DFT results

DFT (PBEsol) run on Hf2Ta3VC6 [P3m1], Sc substituting for Hf (site 2 of 2), 1 in 8 finished: electronic DOS in a window of about ±0.4 eV centered on the Fermi energy = 0.296 states/eV per atom
MACE-MPA-0 (machine-learned potential) run on Hf2Zr2V3Fe3W2 [R3m] finished: G_Hill = 55.44 GPa, isotropic Young's modulus in the Voigt–Reuss–Hill (VRH) scheme = 149.0 GPa, maximum zone-centre vibrational frequency of the computational cell = 275.9 cm-1, Zr4V3Fe3W2–Hf4V3Fe3W2 mixing energy (R-3m endmembers as reference) = 0.087 meV/atom, ν (Hill average) = 0.344, vL (polycrystal) = 4.722 km/s
DFT (r2SCAN) run on tetragonal TiTaWAl (110) [P4mm], 11.5 Å thick film finished: surface energy σ = 2.5 J/m2
hybrid DFT (HSE06) run on monoclinic NiV2S4 (001) [C2/m], 5.2 Å thick film finished: electronic DOS in a window of about ±0.2 eV centered on the Fermi energy = 0.132 states/eV per atom
hybrid DFT (HSE06) run on orthorhombic ordered Zr0.5Ti0.5Si0.75Ge0.25Te [Fmm2] (remark: doubtful: it relaxed to a cell whose proportions differ from the given one's by over 8%) finished: cell volume per atom = 22 Å³/atom
PET-OMat-S (machine-learned potential) run on Ca6SeTe2S3 [C2] finished: compression modulus = 47 GPa
r²SCAN+rVV10 run on 1T-TaS2, Ru replacing Ta, doped with 25% ruthenium finished: unit-cell edge length a = 3.360 angstrom, unit-cell edge length c = 5.937 angstrom, mean dopant-site bond length (CN = 6) = 2.422 angstrom, relative change in mean atomic volume = -0.573 %
BEEF-vdW run on chalcopyrite CuAlSe2, Sc replacing Cu, sublattice concentration 1/8 (remark: doubtful: the moment doesn't fit the electron count, so bands are partly filled on this k-mesh) finished: net spin magnetization integrated over the cell = 1.584 μ_B, max. atomic spin moment ms = 0.797 μ_B
DFT (PBEsol) run on KNa2VO4, (100) film, approximately 14 Å thick, indexed in the ordered unit cell, with S on the outermost O sites finished: ionization potential = 6.4 eV
DFT (PBEsol) run on W5Mo4 [I4/mmm], (100) surface, 14.1 Å film finished: calculated Eg = 0.0 eV
WC run on triclinic Ba3FeC4 [P-1] finished: calculated Eg = 0.0 eV
DFT (r2SCAN) run on tetragonal TiTaSn [I4/mmm] finished: formation energy from the elements = -0.2 eV per atom
SevenNet-l3i5 (machine-learned potential) run on orthorhombic K2Ag2ZrTe4 [C222] finished: cell volume per atom = 35 Å³/atom
DFT (PBEsol) run on monoclinic ordered Cd0.75Hg0.25Se0.5Te0.5 [Pm], neutral Te-site vacancy (next to 3 Cd and 1 Hg), 32 atoms per supercell, pure elements as reference finished: formation energy E_f = 1.7 eV
DFT (PBEsol) run on In6AsSb5 [Amm2], neutral Sb vacancy (next to 6 In and 2 Sb), 24-atom cell finished: electronic DOS in a window of about ±0.4 eV centered on the Fermi energy = 0.408 states/eV per atom
DFT (PBEsol) run on ZnInF6 [R-3], (11-20) surface, 13.2 Å film finished: surface energy σ = 0.5 J/m2
DFT (PBEsol) run on tetragonal SnCdHg2S4 [I-4] finished: mh* (harmonic average over directions) = 0.956 m_e
hybrid DFT (HSE06) run on cubic BaMgGe [P2_13] finished: electron effective mass m* = 0.27 m_e
vdW-DF-cx run on triclinic AuCuSn3 (110) [P-1], 7.6 Å thick film finished: electronic DOS in a window of about ±0.2 eV centered on the Fermi energy = 0.368 states/eV per atom
DFT (LDA) run on monoclinic Sc3Ni7P4 [C2/m], Cu replacing Ni (site 2 of 4), sublattice concentration 1/14 (remark: doubtful: it includes the strain energy of another functional's geometry) finished: energy of substitution = 0.6 eV
DFT (LDA) run on tetragonal ordered Ge0.5Si2Sn0.5C2 [I-4], neutral Si-site vacancy, 40 atoms per supercell, pure elements as reference (remark: doubtful: it includes the strain energy of another functional's geometry) finished: formation energy E_f = 3.9 eV
DFT (r2SCAN) run on CuSiAsS [R3m] finished: mh* (harmonic average over directions) = 0.381 m_e
DFT (PBEsol) run on MgLaNO [Pca21] (remark: without LO-TO splitting) finished: top zone-centre optical mode = 571 cm-1
DFT (r2SCAN) run on Lu2Zr2O7 pyrochlore finished: formation energy from the elements = -3.8 eV per atom